baddeleyite (zirconia), complex formed by a vacancy on the oxygen sublattice and substitutional lanthanum on the zirconium site, charge 0, spin 1/2, on the O site with 3 Zr at a mean 2.09 Å, about C1 symmetry, nucleus: Zr with 6 O at 2.03 to 2.28 Å, with the most spin; r2SCAN on HSE06 geometries (remark: not checked against measurements; the sign means little, as η is near 1); quadrupole coupling eQVzz/h of ⁹¹Zr 46.0 MHz
HZO (HfZrO4) (space group Pc, No. 7), complex formed by substitutional lanthanum on the hafnium site and substitutional aluminum on the hafnium site, polar orthorhombic phase, Hf and Zr in alternate (001) planes, charge -1, spin 1/2, about C1 symmetry, nucleus: Zr with 7 O at 2.06 to 2.29 Å, 3.55 Å from the atom with the most spin; r2SCAN on HSE06 geometries (remark: this charge is never the stable one); quadrupole coupling eQVzz/h of ⁹¹Zr -26.9 MHz; net spin on the atom (in its Voronoi cell) -0.002 electrons